Computed values

Q: What does r2SCAN give for Li<sub>8</sub>N<sub>2</sub>Te (space group I4<sub>1</sub>md)?
A: The calculated E<sub>g</sub> is 2.97 eV.

Task: estimate the r²SCAN and r²SCAN+rVV10 result for BaCaMgSbP (space group Cmc2<sub>1</sub>).
Answer: largest linear electro-optic coefficient 4.57 pm/V, maximum electro-optic figure of merit n³r 110 pm/V and highest n³r normalized by the relative permittivity in the field direction 6.65 pm/V

Q: What does r²SCAN+rVV10 give for FeTa<sub>2</sub>S<sub>6</sub> (space group Cm) (remark: without LO-TO splitting)?
A: The highest Γ-point phonon frequency is 414 cm⁻¹.

Task: estimate the r2SCAN result for K<sub>3</sub>(CO<sub>3</sub>)F (space group R-3c).
Answer: specific isochoric heat capacity c<sub>v</sub> at T = 298 K 0.784 J/(g K)